First-principles data

gaseous trimethoxyborane (B(OMe)3), B atom (bonded to 3 O), isolated molecular species / r²SCAN+rVV10 / bonded B–O distance 1.36 angstrom
(2×2) phase of fcc-site O on Ir(111) at 1/4 ML coverage, B atom (bonded to O and 3 Ir of the surface) of reacted BH3 (split into B (on Ir and O), 2 × H (on Ir) and OH (with O from the slab, with no bond to the surface)), areal coverage of 0.98 per square nanometer / r²SCAN+rVV10 (remark: other products may be lower) / adsorbate–surface B–O bond length 1.35 angstrom / min. B-Ir bond length (to surface) 2.10 angstrom / largest B(adsorbate)–Ir(surface) bond distance 2.17 angstrom / height h above the top non-H atom of the adsorbate-free slab 0.3 angstrom